DFT results

compound & space group & theory & result \\
\hline
triclinic SnMn$_{2}$AcO$_{6}$ & P1, No. 1 & r2SCAN+U shifted to the HSE06 gap & zero-frequency electronic refractive index 2.14; high-frequency relative permittivity 4.57; 589 nm refractive index 2.28; birefringence Δn at long wavelengths 0.208; birefringence (λ = 589 nm) 0.345; lowest photon energy with direct absorption coefficient α$_{dir}$ ≥ 1 μm⁻¹ 2.71 eV \\
tetragonal CrPtSbO$_{6}$ & P4$_{2}$nm, No. 102 & r2SCAN+U shifted to the HSE06 gap & zero-frequency electronic refractive index 2.28; high-frequency relative permittivity 5.21; 589 nm refractive index 2.36; birefringence Δn at long wavelengths 0.181; birefringence (λ = 589 nm) 0.194; Abbe number 21 \\
NASICON-type KSn$_{2}$P$_{3}$O$_{12}$ & - & r2SCAN shifted to the HSE06 gap & zero-frequency electronic refractive index 1.63; high-frequency relative permittivity 2.65; 589 nm refractive index 1.64; birefringence Δn at long wavelengths 0.013; birefringence (λ = 589 nm) 0.013; Abbe number 67 \\
trigonal FeCmTeO$_{6}$ & P$\bar{3}$1c, No. 163 & r2SCAN+U shifted to the HSE06 gap & zero-frequency electronic refractive index 1.99; high-frequency relative permittivity 3.98; 589 nm refractive index 2.04; birefringence Δn at long wavelengths 0.054; birefringence (λ = 589 nm) 0.061; Abbe number 26 \\
monoclinic NbMn$_{2}$Te$_{3}$ & P2$_{1}$/m, No. 11 & r2SCAN+rVV10 shifted to the HSE06 gap & zero-frequency electronic refractive index 3.39; high-frequency relative permittivity 11.5; 589 nm refractive index 4.01; birefringence Δn at long wavelengths 0.881; birefringence (λ = 589 nm) 1.549; lowest photon energy with direct absorption coefficient α$_{dir}$ ≥ 1 μm⁻¹ 1.50 eV \\
monoclinic Sc$_{2}$YTl$_{3}$Se$_{6}$ & C2/m, No. 12 & r2SCAN+rVV10 shifted to the HSE06 gap & zero-frequency electronic refractive index 2.86; high-frequency relative permittivity 8.19; 589 nm refractive index 3.22; birefringence Δn at long wavelengths 0.143; birefringence (λ = 589 nm) 0.240; lowest photon energy with direct absorption coefficient α$_{dir}$ ≥ 1 μm⁻¹ 2.33 eV \\
monoclinic Tl$_{3}$LiTe$_{2}$Se$_{6}$ & C2/m, No. 12 & r2SCAN+rVV10 shifted to the HSE06 gap & zero-frequency electronic refractive index 5.08; high-frequency relative permittivity 25.8; 589 nm refractive index 4.83; birefringence Δn at long wavelengths 0.578; birefringence (λ = 589 nm) 0.793; lowest photon energy with direct absorption coefficient α$_{dir}$ ≥ 1 μm⁻¹ 0.66 eV \\
tetragonal AuCl & I4$_{1}$/amd, No. 141 & r2SCAN shifted to the HSE06 gap+SOC & zero-frequency electronic refractive index 2.39; high-frequency relative permittivity 5.71; 589 nm refractive index 2.60; birefringence Δn at long wavelengths 0.093; birefringence (λ = 589 nm) 0.140; lowest photon energy with direct absorption coefficient α$_{dir}$ ≥ 1 μm⁻¹ 1.88 eV \\